According to PBE0-D3(BJ) on r2SCAN+rVV10 geometries, the reaction Si-O + HF → Si-F + H-O of one molecule with one Si-O bond in carbon-doped oxide (SiCOH) with one CH3 for every three Si (amorphous Si$_{30}$C$_{10}$O$_{55}$H$_{30}$ model) (one bond chosen for a low TS, 1.64 Å long, coordination 3 O + 1 C at the attacked Si and 2 Si at the leaving O, angle at that O 124°) (remark: not checked against measurements; the glass is a bond-switching model) has an energy of the molecule beside the bond before it reacts (relative to the free gas and the empty glass) of -0.35 eV. At the r²SCAN level, an ordered alloy with B substituting for 1 of 4 Al atoms in aluminum nitride in P6$_3$mc (wurtzite-type, uncharged Al$_3$BN$_4$ cell in space group P3m1 with full (0001) monolayers of B, [0001] tensile loading with all other stresses relaxed to zero) shows a distance between the Al-N neighbours that the load stretches most (at 0% tensile strain) of 1.896 Å, a distance between the Al-N neighbours that the load stretches most (at 1% tensile strain) of 1.907 Å, a distance between the Al-N neighbours that the load stretches most (at 2.5% tensile strain) of 1.927 Å, a distance between the Al-N neighbours that the load stretches most (at 5% tensile strain) of 1.965 Å, a distance between the Al-N neighbours that the load stretches most (at 7.5% tensile strain) of 2.013 Å and a distance between the Al-N neighbours that the load stretches most (at 10% tensile strain) of 2.074 Å. According to r²SCAN, the (O$_{\mathrm{i}}$–H$_{\mathrm{i}}$) defect complex in diamond cubic silicon (μ$_{tot}$(q = +1) = 0 μB, μ$_{tot}$(q = 0) = 1 μB) (remark: one charge is never the lowest (negative U); such values missed their lab check) has an emission width at 0 K (electron capture at charge +1) of 0.07 eV and an emission width at 0 K (hole capture at charge 0) of 0.10 eV. At the TASK on r2SCAN geometries level, bulk InAs (F-43m) in which 3.12% of the arsenic sites are occupied by selenium (impurity density 5.6×10²⁰ cm⁻³) (neutral dopants in a periodic supercell, lattice constants fixed at the undoped r2SCAN+rVV10 values, without SOC) (remark: the same calculation in HSE06 missed its lab check) shows a calculated change in the band gap (undoped host with as many electrons in jellium) of -0.019 eV. At the PBEsol + non-self-consistent spin-orbit coupling on rescaled r2SCAN geometries level, a free-standing 2.37 nm thick (100) film of Mo in Im-3m (15 atomic layers) shows a density of states at the Fermi level of 0.655 states/(eV atom). According to HSE06 on r2SCAN geometries, an O atom (bonded to 2 In, 1 Ga and 1 Zn; 3.05 Å from the defect) at an O vacancy holding two H (charge 0; as two H on metals; the missing O was bonded to 3 In and 1 Ga; nearest metals Ga at 1.9 Å, In at 2.3 Å, In at 2.6 Å, In at 2.6 Å and Ga at 3.3 Å) in amorphous InGaZnO_x (In/Ga/Zn molar ratio 2/1/2) (remark: such values missed their lab check; a learned potential made the glass) has a quadrupole coupling C_Q of ¹⁷O of -2.97 MHz. According to r²SCAN, a Ga atom (neighbours O at 1.82, 1.83 and 1.90 Å; H at 1.62 Å; nearest metal Ga at 3.15 Å; 1.62 Å from the defect) at an O vacancy holding one H (charge +1; as H on metal; the missing O was bonded to 1 In and 2 Ga; nearest metals Ga at 1.7 Å, In at 2.2 Å, Ga at 2.8 Å, In at 3.4 Å and Ga at 3.6 Å) in amorphous InGaO_x (In/Ga = 1/1) (remark: such values missed their lab check; a learned potential made the glass; includes a lasting rearrangement of the glass) has a quadrupole coupling C_Q of ⁷¹Ga of 17.0 MHz and a field-gradient asymmetry η of 0.65. According to optB88-vdW//rev-vdW-DF2, the (001) surface of PtSi in Pnma (outer planes as cut: Si/Si/Pt/Pt at depths of 0.0/1.0/1.7/2.3 Å, axes: 5.7 × 3.6 × 6.0 Å) (remark: not checked against measurements) has a work function of 5.0 eV. Experimentally, PtSi (Pnma) has a work function of 5.4 eV (approximate mid-value of reported values). At the rev-vdW-DF2 level, SiFCH$_3$(ads) → CH$_3$(ads) + SiF(ads) on C49-TiSi$_2$(021) (Si termination, a < c < b) (remark: this method missed its lab check) shows an activation barrier from the adsorbed reactant of 1.17 eV. According to binary-encounter-Bethe (BEB) theory on Hartree-Fock orbitals with an ωB97M-V threshold, gaseous TaCl5(PH3) (name: pentachloro(phosphine)tantalum) (remark: not checked against measurements; Hartree-Fock's electronic state may differ from DFT's) has a peak total electron-impact ionization cross section of 22.9 Å² and an electron energy at the peak of the ionization cross section of 71 eV. According to r2SCAN + transition-state theory, an O vacancy in amorphous In-Ga-Zn oxide (In:Ga:Zn = 2:1:1) (remark: a learned potential made the glass; not checked against measurements) has a standard deviation over samples of the activation energy of the defect's diffusivity (charge +2, 100 to 400 °C) of 0.19 eV. At the r2SCAN ΔSCF level, an In atom (with a share of the trapped electrons; neighbours O at 2.09, 2.22, 2.27, 2.39 and 2.43 Å; nearest metal In at 2.84 Å; 3.17 Å from the defect) at interstitial H (charge -1; as a hydroxyl; nearest metals Ga at 2.3 Å, Ga at 2.3 Å, Zn at 2.4 Å, Zn at 2.5 Å and In at 3.2 Å) in amorphous InGaZnO$_4$ cooled from the melt at 270 K/ps (remark: not checked against measurements; a learned potential made the glass; metals trap two of the electrons, and in HSE06 such forms are almost never as stable as charge +1; includes a lasting rearrangement of the glass; without the cell's charged background, about 0.2 eV higher per unit of positive charge) shows a core-level In 3d binding-energy shift (relative to its element's mean in the defect-free film) of -0.23 eV.